Simulation summary

* HCO adsorbed on Rh(111) precovered with 1.9 (Cp) per nm², 1.57 nm² cell: rev-vdW-DF2 shortest adsorbate-to-substrate C–Rh bond distance 2.05 Å, shortest adsorbate-to-substrate O–Rh bond distance 2.11 Å, C–H bond distance in the adsorbate 1.11 Å, C–O bond distance in the adsorbate 1.30 Å